ordered AlW₀.₅Mo₀.₅ in No. 225 by r2SCAN (remark: without LO-TO splitting) => highest-frequency Γ mode without LO–TO splitting 328 cm^-1
Pd₂PtCu in No. 123 by HSE06 (remark: without LO-TO splitting) => highest-frequency Γ mode without LO–TO splitting 223 cm^-1
Ca₂Au₃ in No. 164 by PET-MAD-S 1.6 (machine-learned potential) (remark: without LO-TO splitting) => highest-frequency Γ mode without LO–TO splitting 196 cm^-1
BaNiSn₃ in No. 107, biaxially strained by -1% in the (001) plane by r2SCAN (remark: without LO-TO splitting) => highest-frequency Γ mode without LO–TO splitting 193 cm^-1
Co₄Ni in No. 71, biaxially strained by +1.2% in the (100) plane by MEAM (force field) (remark: without LO-TO splitting) => highest-frequency Γ mode without LO–TO splitting 310 cm^-1
Ca₄AsS₂Cl in No. 139 by PET-MAD-S 1.6 (machine-learned potential) (remark: without LO-TO splitting) => highest-frequency Γ mode without LO–TO splitting 233 cm^-1
Al₂NP in No. 31, P = 6 GPa by r2SCAN (remark: without LO-TO splitting) => highest-frequency Γ mode without LO–TO splitting 670 cm^-1
NbMo₂ in No. 67 by PET-OMat-S (machine-learned potential) (remark: without LO-TO splitting) => highest-frequency Γ mode without LO–TO splitting 245 cm^-1